Task: estimate the DFT (PBEsol) result for the point defect V_Ge[0] (site 1 of 3) in ordered Ge1.5Si1.5N4 in #6 (28-atom supercell).
Answer: mean radial displacement of the defect's first coordination shell (positive outward) 0.026 Å and largest host-atom relaxation distance 0.155 Å

Q: What does DFT (r2SCAN) give for the point defect V_Si[0] (next to 1 Mo, 5 Si and 4 W) in W2MoSi6 in #69 (27-atom supercell)?
A: The mean radial displacement of the defect's first coordination shell (positive outward) is -0.001 Å and the largest host-atom relaxation distance is 0.110 Å.

Task: estimate the DFT (PBEsol) result for the point defect V_Sb[0] in CaZn2AsSb in #156 (30-atom supercell).
Answer: mean radial displacement of the defect's first coordination shell (positive outward) -0.412 Å and largest host-atom relaxation distance 0.481 Å

Task: estimate the DFT (PBEsol) result for the point defect V_O[0] (next to 1 Mg and 3 Zn) in ordered Mg0.5Zn0.5O in #156 (36-atom supercell).
Answer: mean radial displacement of the defect's first coordination shell (positive outward) -0.128 Å and largest host-atom relaxation distance 0.225 Å

Task: estimate the DFT (r2SCAN) result for the point defect In_Al[0] in InB5Al2N8 in #119 (32-atom supercell).
Answer: mean radial displacement of the defect's first coordination shell (positive outward) 0.168 Å and largest host-atom relaxation distance 0.176 Å

Q: What does DFT (PBE) give for the point defect V_Zr[0] in ordered Zr0.5Ti0.5Si in #31 (32-atom supercell)?
A: The mean radial displacement of the defect's first coordination shell (positive outward) is -0.078 Å and the largest host-atom relaxation distance is 0.122 Å.

Q: What does DFT (PBEsol) give for the point defect V_C[0] in Zr2CN in #166 (28-atom supercell)?
A: The mean radial displacement of the defect's first coordination shell (positive outward) is 0.094 Å and the largest host-atom relaxation distance is 0.096 Å.

Q: What does DFT (r2SCAN) give for the point defect Vac_Nb[0] in VNbC2 in #166 (28-atom supercell)?
A: The mean radial displacement of the defect's first coordination shell (positive outward) is 0.004 Å and the largest host-atom relaxation distance is 0.152 Å.